At the r2SCAN with semicore states level, a Ga atom (bonded to 5 O at 1.84 to 2.27 Å) in In-Ga-Zn oxide (amorphous, 3:2:1 metal atomic ratio) (defect-free, quenched sample 4) (remark: such values missed their lab check; a learned potential made the glass) shows a nuclear quadrupole coupling constant C_Q of ⁷¹Ga of 17.0 MHz.
According to r2SCAN+rVV10, an O vacancy near the interface of amorphous Al2O3 on monolayer MoS2 (3.8 Å into the amorphous Al2O3 from interface 2, at a site bonded to 3 Al, Fermi level at the VBM of monolayer MoS2, against O2 molecules) (remark: one site in one model; a nearby site is lower; a lower state of another sort isn't counted; not converged with the cell's size; a lower structure may be missing; not checked against measurements) has an E_form(q = +2) of 2.97 eV.
At the harmonic transition-state theory on rev-vdW-DF2 level, the reaction MoCp2* + O* → Mo(cyclo[CCHCHCHCH])(Cp)* + OH* on Mo(111) (remark: this method missed its lab check on barriers; an adsorbate's ring lies on the surface, and has nearly left its metal) shows a log10 kb (s⁻¹ per site, unit coverages) at 300 °C of 6.6.
At the HSE level, tin incorporated on the silicon sublattice next to a copper interstitial in α-quartz silicon(IV) oxide (P3₂21) (charge 0, spin 1/2, about C1 symmetry, nucleus: Cu with 3 O at 1.97 to 2.05 Å, part of the defect, 3.0 Å from the atom with the most spin) (remark: this charge is never the stable one) shows a spin density integrated over the atom's Voronoi cell of 0.011 electrons, a site-projected net spin of s character (PAW sphere) of -0.001 electrons and an atomic d spin population ρd (PAW sphere) of 0.012 electrons.